DFT results

According to DFT-PBEsol, Al self-diffusion along the coherent interface of Al(111) with Ti-terminated TiN(111) (matched at 1:1 surface cells, rotated by 0°, TiN strained by -5.6% and -5.6%) (remark: the same calculation in r2SCAN missed its lab check; an idealized interface) has an E$_m$^vac along [$\bar{1}$01] for Al of 0.63 eV and an E$_m$^vac along [1$\bar{2}$1] for Al of 0.63 eV.